WMo2N3 (C2/m) by r2SCAN -> a 12.46 angstrom, b-axis length 2.846 angstrom, lattice constant c 7.558 angstrom, crystallographic density D_x 11.51 g/cc, average distance from each atom to its closest neighbor 2.168 angstrom, ∠(a, c) of the conventional cell 115.9 °